DFT results

Crystal, Symmetry, System, Method, Remark, Result
WTi3, R-3m, -, GGA-PBE, -, density of states within about 0.2 eV of the Fermi level 1.809 states/eV per atom; mean Fermi velocity 2.759 10⁵ m/s
Ba2CuO2Te, P4/mmm, -, rev-vdW-DF2, -, density of states within about 0.2 eV of the Fermi level 0.380 states/eV per atom
Ru2CoNi, P-6m2, -, DFT-LDA, -, density of states within about 0.2 eV of the Fermi level 1.134 states/eV per atom; spin polarisation near the Fermi level 6.55 %; largest spin moment on one atom 0.703 μB
TiNbGe4, F222, -1.5% biaxial strain in the (001) plane, GGA-PBE, -, "density of states within about 0.2 eV of the Fermi level 0.340 states/eV per atom; energy relative to the unstrained cell 6.280 meV/atom; mean in-plane stress, positive in tension -4.120 GPa"
NbWO4, P-6m2, -, PBE+rVV10L, -, density of states within about 0.2 eV of the Fermi level 0.433 states/eV per atom
Ga4Sb3Bi, P-43m, +1.6% biaxial strain in the (001) plane, DFT-LDA, -, density of states within about 0.2 eV of the Fermi level 0.030 states/eV per atom
YCuCoP2, I-4m2, -3% uniaxial strain along [001], DFT-LDA, -, "density of states within about 0.2 eV of the Fermi level 0.348 states/eV per atom; energy relative to the unstrained cell 7.649 meV/atom; uniaxial stress, positive in tension -5.927 GPa"
Hg3P2 (mercury(II) phosphide), Pn-3m, -, GGA-PBEsol, -, density of states within about 0.2 eV of the Fermi level 0.397 states/eV per atom
ordered Hg3P0.5As0.5, P-6m2, at 2 GPa, PBE+D3(BJ), -, density of states within about 0.2 eV of the Fermi level 0.457 states/eV per atom
hcp palladium, P63/mmc, -, GGA-PBE, -, density of states within about 0.2 eV of the Fermi level 2.412 states/eV per atom; mean Fermi velocity 2.386 10⁵ m/s
Ti2MoN3, P-3m1, -, AM05, -, density of states within about 0.2 eV of the Fermi level 0.505 states/eV per atom
NiCuAl2, P4/mmm, +0.5% biaxial strain in the (100) plane, GGA-PBE, -, "density of states within about 0.2 eV of the Fermi level 0.227 states/eV per atom; mean Fermi velocity 9.219 10⁵ m/s; energy relative to the unstrained cell 0.340 meV/atom; mean in-plane stress, positive in tension 0.896 GPa"
NbSe2F, P4/mmm, -, r²SCAN, -, density of states within about 0.2 eV of the Fermi level 0.373 states/eV per atom; mean Fermi velocity 5.698 10⁵ m/s
Co2Si (dicobalt silicide), P63/mmc, -, r²SCAN+rVV10, -, density of states within about 0.2 eV of the Fermi level 0.749 states/eV per atom
VPtNi, Imm2, -, GGA-PBEsol, -, density of states within about 0.2 eV of the Fermi level 0.830 states/eV per atom; mean Fermi velocity 3.494 10⁵ m/s
InFeSe2, I4/mcm, -, GGA-PBEsol, doubtful, density of states within about 0.2 eV of the Fermi level 0.921 states/eV per atom